We ran r2SCAN on CaLaIn2 [P4/mmm, no. 123] and found that its bare intraband plasma frequency ħω_p is 4.09 eV, its minimum unscreened ħω_p over polarizations is 3.77 eV, its lowest volume plasmon energy Ep is 10.16 eV, its negative of the ratio of the real to the imaginary part of the permittivity at 633 nm is 0.30, its total solar absorptance of an opaque surface is 39 % and its light transmittance τv of a 10 nm layer is 22 %.

When Ta4CoAl [P4/mcc, no. 124] is calculated with r2SCAN, the bare intraband plasma frequency ħω_p is 2.66 eV, the minimum unscreened ħω_p over polarizations is 2.54 eV, the lowest volume plasmon energy Ep is 20.00 eV, the total solar absorptance of an opaque surface is 43 %, the light transmittance τv of a 10 nm layer is 21 % and the hyperbolic spectral bandwidth Δ(ħω) is 0.00 eV.

We ran r2SCAN on PdNb4S8 [P63/mmc] and found that its bare intraband plasma frequency ħω_p is 2.03 eV, its minimum unscreened ħω_p over polarizations is 1.96 eV, its lowest volume plasmon energy Ep is 21.25 eV, its total solar absorptance of an opaque surface is 62 %, its light transmittance τv of a 10 nm layer is 45 % and its hyperbolic spectral bandwidth Δ(ħω) is 0.00 eV.

We ran r2SCAN on Ba4Pd2Au [I-42d] and found that its bare intraband plasma frequency ħω_p is 2.40 eV, its lowest volume plasmon energy Ep is 7.74 eV, its negative of the ratio of the real to the imaginary part of the permittivity at 633 nm is 0.34, its total solar absorptance of an opaque surface is 50 %, its light transmittance τv of a 10 nm layer is 50 % and its hyperbolic spectral bandwidth Δ(ħω) is 0.00 eV.

We ran r2SCAN on Zr5Si2Sb2 [Cmce] and found that its bare intraband plasma frequency ħω_p is 2.03 eV, its minimum unscreened ħω_p over polarizations is 1.81 eV, its lowest volume plasmon energy Ep is 17.29 eV, its total solar absorptance of an opaque surface is 48 %, its light transmittance τv of a 10 nm layer is 31 % and its hyperbolic spectral bandwidth Δ(ħω) is 0.00 eV.

When La2Zn7In [P-4m2] is calculated with r2SCAN, the bare intraband plasma frequency ħω_p is 4.63 eV, the minimum unscreened ħω_p over polarizations is 3.91 eV, the lowest volume plasmon energy Ep is 12.43 eV, the negative of the ratio of the real to the imaginary part of the permittivity at 633 nm is 0.11, the total solar absorptance of an opaque surface is 38 % and the light transmittance τv of a 10 nm layer is 25 %.

When Ba3In2Ga2 [C2/m, no. 12] is calculated with r2SCAN, the bare intraband plasma frequency ħω_p is 2.41 eV, the minimum unscreened ħω_p over polarizations is 1.19 eV, the lowest volume plasmon energy Ep is 9.65 eV, the total solar absorptance of an opaque surface is 51 %, the light transmittance τv of a 10 nm layer is 33 % and the hyperbolic spectral bandwidth Δ(ħω) is 0.00 eV.

We ran r2SCAN on LaPt3As [P4/nmm] and found that its bare intraband plasma frequency ħω_p is 3.72 eV, its minimum unscreened ħω_p over polarizations is 3.48 eV, its lowest volume plasmon energy Ep is 12.79 eV, its total solar absorptance of an opaque surface is 44 %, its light transmittance τv of a 10 nm layer is 26 % and its hyperbolic spectral bandwidth Δ(ħω) is 0.00 eV.

When Ca3Pd3Tl2Pb [Amm2, no. 38] is calculated with r2SCAN, the bare intraband plasma frequency ħω_p is 3.93 eV, the minimum unscreened ħω_p over polarizations is 3.69 eV, the lowest volume plasmon energy Ep is 10.25 eV, the negative of the ratio of the real to the imaginary part of the permittivity at 633 nm is 0.58, the total solar absorptance of an opaque surface is 36 % and the light transmittance τv of a 10 nm layer is 33 %.

We ran r2SCAN on CaCrNiP2 [I-4m2] and found that its bare intraband plasma frequency ħω_p is 2.85 eV, its minimum unscreened ħω_p over polarizations is 2.78 eV, its lowest volume plasmon energy Ep is 17.93 eV, its total solar absorptance of an opaque surface is 55 %, its light transmittance τv of a 10 nm layer is 32 % and its hyperbolic spectral bandwidth Δ(ħω) is 0.00 eV.

When Ga6AlSn [P4/mmm, no. 123] is calculated with r2SCAN, the bare intraband plasma frequency ħω_p is 10.35 eV, the minimum unscreened ħω_p over polarizations is 9.16 eV, the lowest volume plasmon energy Ep is 13.81 eV, the negative of the ratio of the real to the imaginary part of the permittivity at 633 nm is 2.3, the total solar absorptance of an opaque surface is 10 % and the light transmittance τv of a 10 nm layer is 8 %.

When Ti2AgN [R-3m, no. 166] is calculated with r2SCAN, the bare intraband plasma frequency ħω_p is 2.66 eV, the minimum unscreened ħω_p over polarizations is 2.02 eV, the lowest volume plasmon energy Ep is 13.24 eV, the total solar absorptance of an opaque surface is 43 %, the light transmittance τv of a 10 nm layer is 28 % and the hyperbolic spectral bandwidth Δ(ħω) is 0.00 eV.

When CoRhSi [P4/nmm, no. 129] is calculated with r2SCAN, the bare intraband plasma frequency ħω_p is 2.21 eV, the lowest volume plasmon energy Ep is 20.94 eV, the total solar absorptance of an opaque surface is 48 %, the light transmittance τv of a 10 nm layer is 26 % and the mean imaginary part of the interband dielectric function from 800 to 2500 nm is 35.

When Ag3TeSe2 [C2/m, no. 12] is calculated with r2SCAN+rVV10, the bare intraband plasma frequency ħω_p is 2.51 eV, the minimum unscreened ħω_p over polarizations is 1.45 eV, the lowest volume plasmon energy Ep is 11.77 eV, the total solar absorptance of an opaque surface is 63 %, the light transmittance τv of a 10 nm layer is 48 % and the hyperbolic spectral bandwidth Δ(ħω) is 0.00 eV.

We ran r2SCAN on Y2Ag5Zn5 [Pmmm] and found that its bare intraband plasma frequency ħω_p is 5.22 eV, its minimum unscreened ħω_p over polarizations is 4.81 eV, its lowest volume plasmon energy Ep is 9.52 eV, its negative of the ratio of the real to the imaginary part of the permittivity at 633 nm is 1.1, its total solar absorptance of an opaque surface is 30 % and its light transmittance τv of a 10 nm layer is 44 %.

When CuNiS2 [I-42d] is calculated with r2SCAN, the bare intraband plasma frequency ħω_p is 1.98 eV, the minimum unscreened ħω_p over polarizations is 1.67 eV, the lowest volume plasmon energy Ep is 3.40 eV, the transparency bandwidth above the plasmon resonance is 0.00 eV, the negative of the ratio of the real to the imaginary part of the permittivity at 633 nm is 1.7 and the total solar absorptance of an opaque surface is 35 %.

We ran r2SCAN on Mg14HfBi [P-6m2, no. 187] and found that its bare intraband plasma frequency ħω_p is 3.75 eV, its minimum unscreened ħω_p over polarizations is 3.03 eV, its lowest volume plasmon energy Ep is 11.52 eV, its negative of the ratio of the real to the imaginary part of the permittivity at 633 nm is 0.84, its total solar absorptance of an opaque surface is 24 % and its light transmittance τv of a 10 nm layer is 17 %.

When La2YIn3 [P4/mmm] is calculated with r2SCAN, the bare intraband plasma frequency ħω_p is 3.13 eV, the minimum unscreened ħω_p over polarizations is 2.49 eV, the lowest volume plasmon energy Ep is 10.28 eV, the negative of the ratio of the real to the imaginary part of the permittivity at 633 nm is 0.24, the total solar absorptance of an opaque surface is 39 % and the light transmittance τv of a 10 nm layer is 21 %.

When Sr2Pt3GaSn4 [P-4m2, no. 115] is calculated with r2SCAN, the bare intraband plasma frequency ħω_p is 4.81 eV, the minimum unscreened ħω_p over polarizations is 3.44 eV, the lowest volume plasmon energy Ep is 12.36 eV, the negative of the ratio of the real to the imaginary part of the permittivity at 633 nm is 0.61, the total solar absorptance of an opaque surface is 38 % and the light transmittance τv of a 10 nm layer is 35 %.

We ran r2SCAN+rVV10 on Ta3Te4Se2 [C2/m, no. 12] and found that its bare intraband plasma frequency ħω_p is 2.28 eV, its minimum unscreened ħω_p over polarizations is 1.19 eV, its lowest volume plasmon energy Ep is 20.09 eV, its total solar absorptance of an opaque surface is 56 %, its light transmittance τv of a 10 nm layer is 39 % and its hyperbolic spectral bandwidth Δ(ħω) is 0.26 eV.

When ZrCl3 [P63/mcm] is calculated with r2SCAN+rVV10, the bare intraband plasma frequency ħω_p is 2.79 eV, the minimum unscreened ħω_p over polarizations is 0.14 eV, the lowest volume plasmon energy Ep is 2.42 eV, the threshold photon energy ħω_ib for interband absorption is 0.38 eV, the transparency bandwidth above the plasmon resonance is 2.51 eV and the total solar absorptance of an opaque surface is 69 %.

When Zr4C3Sb [P6_3/mmc, no. 194] is calculated with r2SCAN, the bare intraband plasma frequency ħω_p is 4.17 eV, the minimum unscreened ħω_p over polarizations is 2.87 eV, the lowest volume plasmon energy Ep is 19.43 eV, the negative of the ratio of the real to the imaginary part of the permittivity at 633 nm is 0.19, the total solar absorptance of an opaque surface is 44 % and the light transmittance τv of a 10 nm layer is 32 %.

We ran r2SCAN on CaY2Zn4Si4 [Immm, no. 71] and found that its bare intraband plasma frequency ħω_p is 3.38 eV, its minimum unscreened ħω_p over polarizations is 2.91 eV, its lowest volume plasmon energy Ep is 14.82 eV, its total solar absorptance of an opaque surface is 50 %, its light transmittance τv of a 10 nm layer is 23 % and its hyperbolic spectral bandwidth Δ(ħω) is 0.00 eV.

When PdPtSi2 [P21/m] is calculated with r2SCAN, the bare intraband plasma frequency ħω_p is 4.98 eV, the minimum unscreened ħω_p over polarizations is 4.34 eV, the lowest volume plasmon energy Ep is 20.06 eV, the total solar absorptance of an opaque surface is 48 %, the light transmittance τv of a 10 nm layer is 29 % and the hyperbolic spectral bandwidth Δ(ħω) is 0.00 eV.

We ran r2SCAN on Mg4PtAu3 [P4/mmm, no. 123] and found that its bare intraband plasma frequency ħω_p is 7.67 eV, its minimum unscreened ħω_p over polarizations is 6.70 eV, its lowest volume plasmon energy Ep is 14.40 eV, its negative of the ratio of the real to the imaginary part of the permittivity at 633 nm is 2.0, its total solar absorptance of an opaque surface is 16 % and its light transmittance τv of a 10 nm layer is 26 %.

When Zr2Pd3 [I4/mmm, no. 139] is calculated with r2SCAN, the bare intraband plasma frequency ħω_p is 4.13 eV, the minimum unscreened ħω_p over polarizations is 3.48 eV, the lowest volume plasmon energy Ep is 11.29 eV, the total solar absorptance of an opaque surface is 49 %, the light transmittance τv of a 10 nm layer is 41 % and the hyperbolic spectral bandwidth Δ(ħω) is 0.00 eV.

When Sc2Ru2Ga [P4/mbm, no. 127] is calculated with r2SCAN, the bare intraband plasma frequency ħω_p is 3.19 eV, the minimum unscreened ħω_p over polarizations is 2.34 eV, the lowest volume plasmon energy Ep is 14.54 eV, the total solar absorptance of an opaque surface is 43 %, the light transmittance τv of a 10 nm layer is 18 % and the hyperbolic spectral bandwidth Δ(ħω) is 0.00 eV.

We ran r2SCAN on LaNi6As4 [P-6m2] and found that its bare intraband plasma frequency ħω_p is 3.25 eV, its minimum unscreened ħω_p over polarizations is 2.81 eV, its lowest volume plasmon energy Ep is 17.29 eV, its total solar absorptance of an opaque surface is 46 %, its light transmittance τv of a 10 nm layer is 30 % and its hyperbolic spectral bandwidth Δ(ħω) is 0.00 eV.

We ran r2SCAN on Pt2TiGa [Pmmn, no. 59] and found that its bare intraband plasma frequency ħω_p is 3.77 eV, its minimum unscreened ħω_p over polarizations is 3.26 eV, its lowest volume plasmon energy Ep is 13.40 eV, its total solar absorptance of an opaque surface is 45 %, its light transmittance τv of a 10 nm layer is 23 % and its hyperbolic spectral bandwidth Δ(ħω) is 0.00 eV.

When SrLa3Pd8 [R3m, no. 160] is calculated with r2SCAN, the bare intraband plasma frequency ħω_p is 3.27 eV, the lowest volume plasmon energy Ep is 9.11 eV, the total solar absorptance of an opaque surface is 43 %, the light transmittance τv of a 10 nm layer is 25 %, the hyperbolic spectral bandwidth Δ(ħω) is 0.00 eV and the mean imaginary part of the interband dielectric function from 800 to 2500 nm is 36.

We ran r2SCAN on SrRhPdSnSb [P4/nmm, no. 129] and found that its bare intraband plasma frequency ħω_p is 5.00 eV, its lowest volume plasmon energy Ep is 13.34 eV, its negative of the ratio of the real to the imaginary part of the permittivity at 633 nm is 0.65, its total solar absorptance of an opaque surface is 39 %, its light transmittance τv of a 10 nm layer is 49 % and its hyperbolic spectral bandwidth Δ(ħω) is 0.00 eV.

When CaAgZn3 [I4mm] is calculated with r2SCAN, the bare intraband plasma frequency ħω_p is 6.86 eV, the minimum unscreened ħω_p over polarizations is 6.05 eV, the lowest volume plasmon energy Ep is 10.64 eV, the negative of the ratio of the real to the imaginary part of the permittivity at 633 nm is 1.8, the total solar absorptance of an opaque surface is 19 % and the light transmittance τv of a 10 nm layer is 34 %.